First-principles data

Crystal & Space group & Theory & Result \\
\hline
Ba$_2$MgAu & Amm2 & r2SCAN meta-GGA & resistivity times mean free path along worst axis 39.7 ×10⁻¹⁶ Ω m² \\
SrAs$_2$ & P2$_1$/m & r2SCAN+rVV10 & resistivity times mean free path along worst axis 505 ×10⁻¹⁶ Ω m² \\
Mn$_5$Sb$_4$ & I4/m & r2SCAN meta-GGA & resistivity times mean free path along worst axis 50.0 ×10⁻¹⁶ Ω m²; spin polarisation of current 87 % \\
Y$_2$Ni$_2$Pd & Immm & r2SCAN meta-GGA & resistivity times mean free path along worst axis 16.9 ×10⁻¹⁶ Ω m² \\
Sr$_2$IrPd$_3$As$_4$ & P$\bar{4}$m2 & r2SCAN meta-GGA & resistivity times mean free path along worst axis 78.3 ×10⁻¹⁶ Ω m²; spin polarisation of current 2 % \\
YAgIn & P$\bar{6}$2m & r2SCAN meta-GGA & resistivity times mean free path along worst axis 51.7 ×10⁻¹⁶ Ω m² \\
CaAg4Sb2 & R-3m & r2SCAN meta-GGA & resistivity times mean free path along worst axis 55.0 ×10⁻¹⁶ Ω m² \\
CoPd4Ag & P4/mmm & r2SCAN meta-GGA & resistivity times mean free path along worst axis 42.5 ×10⁻¹⁶ Ω m² \\